DFT results

1. InGaZnO4 (amorphous), O atom (bonded to 1 In and 2 Ga; 2.57 Å from the defect) at an O vacancy holding one H (charge -1; as H on metal; the missing O was bonded to 1 In, 1 Ga and 2 Zn; nearest metals Ga at 1.7 Å, Zn at 2.0 Å, Zn at 2.4 Å, In at 3.1 Å and Ga at 3.2 Å): r2SCAN meta-GGA (remark: such values missed their lab check; a learned potential made the glass; it may ionize in a larger cell; metals trap two of the electrons, and in HSE06 such forms are almost never as stable as charge +1) ¹⁷O quadrupole coupling constant (C_Q) 4.23 MHz, electric-field-gradient (EFG) asymmetry η 0.55